DFT results

formula & symmetry & functional & remark & energy of mixing from MgNi5P2 and MgNi5As2 in the Immm structure [meV/atom] \\
\hline
Mg$_2$Ni$_{10}$As$_3$P & C2 & HSE03 & doubtful: it includes the strain energy of another functional's geometry & 2.749 \\